DFT results

Y6O6(CN2)2Te (space group P-3m1); DD-RSH-CAM with spin-orbit coupling; computed band gap 1.75 eV
MgCoCrO4 (space group P4122); DFT (r2SCAN); computed band gap 1.72 eV